When AuPd$_{5}$Sn$_{6}$ (space group P$\bar{3}$m1) is calculated with PET-OMat-S (machine-learned potential), the shear modulus (Hill average) is 20.73 GPa, the Young's modulus (Hill average) is 57.94 GPa, the elastic constant C11 is 104.0 GPa, the elastic constant C12 is 84.89 GPa, the elastic constant C13 is 87.11 GPa and the elastic constant C33 is 129.6 GPa.
We ran PET-OMat-S (machine-learned potential) on Mo$_{4}$RhPt (space group F$\bar{4}$3m) and found that its shear modulus (Hill average) is 54.85 GPa, its Young's modulus (Hill average) is 151.9 GPa, its elastic constant C11 is 311.7 GPa, its elastic constant C12 is 174.0 GPa, its elastic constant C44 is 47.09 GPa and its Poisson's ratio (Hill average) is 0.385.